compound	space group	case	method	remark	result
isolated Cu adatom on Cu(100) with 0.25 ML of Si substituted into the surface layer	-	-	RPBE	the same calculation in r2SCAN+rVV10 missed its lab check on metal adatoms; the added element's arrangement is assumed	adsorption energy from the free atom (negative if bound) -2.549 eV
gaseous TiCl4(NH3)	-	name: amminetetrachlorotitanium	ωB97M-V without VV10//ωB97X-D3(BJ)	-	dipole moment 4.97 D
OH-terminated amorphous Ta2O5 (4.7 OH nm⁻²)	-	reaction O-[C3H9Si]* + Ru(EtCp)2 → O-Ru(EtCp)* + [C3H9Si]EtCp (Ru(EtCp)2 = bis(ethylcyclopentadienyl)ruthenium) at a full inhibitor layer of (dimethylamino)trimethylsilane (bound by SiMe3(NMe2) + H* → SiC3H9* + C2H7N; 3.9 per nm²), 1.27 nm² supercell, gas pressure 10 Pa	transition-state theory on HSE06-D3(BJ)//r2SCAN+rVV10	not checked against measurements; crowded by its periodic images; from a constrained structure, not a true saddle; one patch of a glass that a learned potential made; the final products' energy is unknown; the slab has a lower form; with estimated vibrations	log10 of the net rate per site in s⁻¹, ignoring competing reactions (150 °C) -72.8; log10 of the net rate per site in s⁻¹, ignoring competing reactions (250 °C) -59.4; log10 of the net rate per site in s⁻¹, ignoring competing reactions (350 °C) -50.2
clean Ru(0001) surface	-	O atom (in CO; bonded to C) of reacted W(CO)6 (split into C5O5W (on Ru) and CO (on Ru)), surface coverage 0.99 nm⁻²	RPBE ΔSCF on r2SCAN+rVV10 geometries	its lab check passed, but had no case like this; other products may be lower	core-level O 1s binding energy (from the Fermi level, calibrated to one measured line) 530.32 eV
InGaZnO4	P2/m	S-on-O substitution, Ga and Zn ordered in rows, charge +1, spin 1/2, on the O site with 2 Ga and 2 Zn at a mean 2.03 Å, about Cs symmetry, nucleus: Ga with 3 O at 1.82 to 1.89 Å and 1 S at 2.25 Å, 2.25 Å from the atom with the most spin, mean of 2 alike	hybrid DFT (HSE06)	this charge is never the stable one; the isotropic part lacks core polarization	principal ⁶⁹Ga hyperfine value (smallest in size) -34.5 MHz; principal ⁶⁹Ga hyperfine value (middle in size) -35.6 MHz; principal ⁶⁹Ga hyperfine value (largest in size) -38.5 MHz
beta-Si3N4	-	vacancy on the Si sublattice, charge -1, spin 1/2, about C1 symmetry, nucleus: Si with 4 N at 1.73 to 1.74 Å, 3.92 Å from the atom with the most spin	DD-PBE0 on HSE06 geometries	-	net spin on the atom (in its Voronoi cell) 0.003 electrons
pristine Si(100) in the p(2×2) buckled-dimer reconstruction after an uptake of 5.1 H atoms nm⁻²	-	recoil ejection of SiH from the surface, single 9.696 eV recoil event, entire SiH fragment knocked perpendicularly away from the surface, initially held by 3 Si–Si bonds with its Si atom 1.39 Å lower than the highest atom, lateral cell area 1.18 nm², 0 K	r2SCAN molecular dynamics	-	force pulling the SiH back (at 75.12 fs) 0.43 eV/Å; force pulling the SiH back (at 93.74 fs) 0.65 eV/Å; force pulling the SiH back (at 115.68 fs) 0.44 eV/Å
CH3C(O)O* → CH3CO* + O* on Ir(211)	-	-	r2SCAN+rVV10//rev-vdW-DF2	the same calculation in rev-vdW-DF2 missed its lab check	activation barrier from the adsorbed reactant 1.31 eV
the aqueous cleavage of the Si-O bond of Si(CH(CH3)2)(OH)2-OSiH3 (a cluster model of a low-k film or a silane's monolayer) by HF2⁻	-	3 further explicit waters, etchant at 1 mol/L, associative path	r2SCAN-D4/SMD//B3LYP-D4	this method missed its lab check	Gibbs energy barrier at 25 °C (largest rise from the reactants or any minimum reached first) 54.9 kJ/mol; log10 of the Eyring rate per bond in s⁻¹ (25 °C, 1 mol/L of etchant) 3.2
Si–N bond cleavage by aqueous OH⁻ in the silicon nitride cluster model Si(NHSiH3)(OH)2-NHSiH3	-	3 extra explicit H2O, [etchant] = 1 M, associative pathway	ωB97M-V/SMD//B3LYP-D4	this method missed its lab check	electronic energy of the product complex relative to the separated reactants -109.8 kJ/mol
HfN	Fm-3m	Zn migration by the interstitial mechanism	optB86b-vdW on r2SCAN geometries	not checked against measurements	migration barrier (in all three dimensions) 2.61 eV; solution energy at the highest saddle (against bulk Zn) 10.88 eV; energy of the true interstitial above the lowest form, where it takes a host atom's site 1.58 eV; migration barrier as a true interstitial, never resting on a host atom's site 1.03 eV
amorphous In-Ga mixed oxide with a molar In-to-Ga ratio of 1:2	-	O atom (bonded to 2 In and 2 Ga at 1.92 to 2.40 Å), defect-free, melt-quenched sample 2	r2SCAN with semicore states	such values missed their lab check; a learned potential made the glass	quadrupole coupling C_Q of ¹⁷O 1.77 MHz